DFT results

Q: What does rMS-RPBEl give for cubic InLa2Si (Fm-3m, no. 225)?
A: The formation energy is -0.44 eV/atom.

Task: estimate the DFT (r2SCAN) result for trigonal Al3AsP2 (P3m1, no. 156).
Answer: electron effective mass 0.32 m_e

Q: What does DFT (r2SCAN) give for tetragonal Ga2LaNi2 (I4/mmm, no. 139) (remark: without LO-TO splitting)?
A: The highest zone-center phonon is 244 cm-1.

Q: What does hybrid DFT (HSE06) give for rhombohedral Al2CuRu (R3m, no. 160)?
A: The formation energy is -0.36 eV/atom.